Computed values

SrSn₄Se₅ (Immm, No. 71), uniaxial strain ε = -3% along [010] by r²SCAN => energy relative to the unstrained structure 11.34 meV/atom, uniaxial tensile stress (negative in compression) -4.551 GPa
Al₂BP₂As (P3m1, No. 156), (101̄0) plane strained biaxially by -1% by rMS-RPBEl => energy relative to the unstrained structure 2.537 meV/atom, avg. in-plane stress (+ = tension) -2.171 GPa
ordered Cd₀.₇₅Hg₀.₂₅S₀.₅Se₀.₅ (R3m, No. 160), +1.12% shear deformation between [0001] and [112̄0] by r2SCAN+D3(BJ)-ATM => energy relative to the unstrained structure 0.137 meV/atom, shearing stress 0.145 GPa
CaMgZn2Al (I-4m2), -1.5% biaxial strain in the (001) plane by PBEsol (remark: doubtful) => energy relative to the unstrained structure 2.753 meV/atom
SrAgO₂ (C2/m, No. 12), uniaxial [001] strain of +2.4%, laterally clamped by r2SCAN+D3(BJ) => energy relative to the unstrained structure 3.386 meV/atom, uniaxial tensile stress (negative in compression) 2.924 GPa
ordered Cs₁.₅Rb₀.₅AuP (Pm, No. 6), (001) plane strained biaxially by -3% by r2SCAN+SOC => energy relative to the unstrained structure 3.670 meV/atom, avg. in-plane stress (+ = tension) -0.595 GPa
AgCuAl2Te4 (I-4), +1% biaxial strain in the (100) plane by PET-OMAD-S (machine-learned potential) => energy relative to the unstrained structure 0.987 meV/atom, avg. in-plane stress (+ = tension) 0.545 GPa
Zr₂CO (R3̄m, No. 166), uniaxial strain ε = +0.5% along [0001] by SevenNet-0 (machine-learned potential) => energy relative to the unstrained structure 0.182 meV/atom, uniaxial tensile stress (negative in compression) 0.936 GPa
AlB₄N₅ (I4̄, No. 82), (001) plane strained biaxially by +1.5% by TM => energy relative to the unstrained structure 5.764 meV/atom, avg. in-plane stress (+ = tension) 9.427 GPa
zircon (ZrSiO₄), (110) plane strained biaxially by +2% by r2SCAN-L => energy relative to the unstrained structure 8.154 meV/atom, avg. in-plane stress (+ = tension) 6.104 GPa
ordered Sn₀.₅Ge₀.₅S₂ (I4̄, No. 82), (100) plane strained biaxially by +3% by LDA => energy relative to the unstrained structure 6.440 meV/atom, avg. in-plane stress (+ = tension) 1.459 GPa
RuNi₂Cu (P6̄m2, No. 187), uniaxial strain ε = -2.25% along [11̄00] by MACE-MPA-0 (machine-learned potential) => energy relative to the unstrained structure 4.328 meV/atom, uniaxial tensile stress (negative in compression) -5.083 GPa
HfSnO4 (Cmmm), -0.5% biaxial strain in the (001) plane by PBEsol => energy relative to the unstrained structure 0.743 meV/atom, avg. in-plane stress (+ = tension) -1.736 GPa
NiAs-type SnCu, (0001) plane strained biaxially by +2% by MS-B86bl (remark: doubtful) => energy relative to the unstrained structure 6.234 meV/atom
double perovskite strontium aluminum niobate, (110) plane strained biaxially by +0.5% by LDA => energy relative to the unstrained structure 0.594 meV/atom, avg. in-plane stress (+ = tension) 1.946 GPa
Cs₂AgCl₇ (I4/mmm, No. 139), uniaxial strain ε = +2.4% along [001] by PBEsol => energy relative to the unstrained structure 1.723 meV/atom, uniaxial tensile stress (negative in compression) 0.735 GPa
ZrAgGa₂ (P4/mmm, No. 123), (001) plane strained biaxially by -1.5% by PET-OMAD-S (machine-learned potential) => energy relative to the unstrained structure 4.566 meV/atom, avg. in-plane stress (+ = tension) -2.898 GPa
Si2N2O (Cmc21), -1.5% biaxial strain in the (010) plane by r²SCAN => energy relative to the unstrained structure 5.891 meV/atom, avg. in-plane stress (+ = tension) -5.302 GPa
α-gallium oxide, (101̄0) plane strained biaxially by +3% by PET-OMAD-S (machine-learned potential) => energy relative to the unstrained structure 18.59 meV/atom, avg. in-plane stress (+ = tension) 9.834 GPa
CsCl-type CoSi (Pm-3m), -2.25% biaxial strain in the (001) plane, other dimensions held by PET-OMat-S (machine-learned potential) => energy relative to the unstrained structure 14.40 meV/atom, avg. in-plane stress (+ = tension) -9.968 GPa
BeCdGeS₃O (P1, No. 1), (010) plane strained biaxially by +1% by r²SCAN => energy relative to the unstrained structure 1.291 meV/atom, avg. in-plane stress (+ = tension) 1.091 GPa
MgCu₂GeSe₄ (I4̄2m, No. 121), uniaxial strain ε = -1.5% along [001] by r²SCAN => energy relative to the unstrained structure 0.657 meV/atom, uniaxial tensile stress (negative in compression) -0.613 GPa
ordered Ga₀.₂Al₀.₈P₀.₄As₀.₆ (I4̄m2, No. 119), uniaxial strain ε = -1.5% along [110] by PBEsol => energy relative to the unstrained structure 1.171 meV/atom, uniaxial tensile stress (negative in compression) -1.127 GPa
Sc2InAl2N5 (R-3m), -1.2% biaxial strain in the (0001) plane by r²SCAN => energy relative to the unstrained structure 5.495 meV/atom, avg. in-plane stress (+ = tension) -6.865 GPa
ZrSi₂C₃ (Imm2, No. 44), uniaxial strain ε = -3% along [010] by PBEsol => energy relative to the unstrained structure 6.506 meV/atom, uniaxial tensile stress (negative in compression) -5.755 GPa
BiN2F5 (Immm), +2.4% shear strain between [010] and [100] by LDA (remark: doubtful: it relaxed to a cell whose proportions differ from the given one's by over 8%) => energy relative to the unstrained structure 0.037 meV/atom, shearing stress 0.201 GPa
C (Fd-3m), +2.4% uniaxial strain along [111], other dimensions held by AIREBO (force field) => energy relative to the unstrained structure 13.76 meV/atom, uniaxial tensile stress (negative in compression) 31.48 GPa
L1₂-ordered Pt₃Ag, uniaxial strain ε = -1% along [110] by EAM (force field) => energy relative to the unstrained structure 0.953 meV/atom, uniaxial tensile stress (negative in compression) -2.064 GPa
ordered Mg₀.₁₂₅Cd₀.₈₇₅S₀.₁₂₅Se₀.₈₇₅ (P3m1, No. 156), (0001) plane strained biaxially by -1.5% by PBEsol => energy relative to the unstrained structure 3.256 meV/atom, avg. in-plane stress (+ = tension) -1.273 GPa
InAlS3 (R3m), +0.75% biaxial strain in the (0001) plane by LDA => energy relative to the unstrained structure 0.903 meV/atom, avg. in-plane stress (+ = tension) 0.967 GPa
ZnSiPSb (Cc), +1.5% biaxial strain in the (001) plane by r²SCAN => energy relative to the unstrained structure 3.512 meV/atom, avg. in-plane stress (+ = tension) 1.611 GPa
ordered GeS₀.₅Te₁.₅ (Cm, No. 8), (001) plane strained biaxially by -0.8% by r2SCAN+D3(BJ) => energy relative to the unstrained structure 0.768 meV/atom, avg. in-plane stress (+ = tension) -0.457 GPa